DFT-PBEsol predicts that the (11-20) surface of GdZnPO (space group R-3m) (5.8 Å film) has a largest spin moment on one atom of 6.832 μB.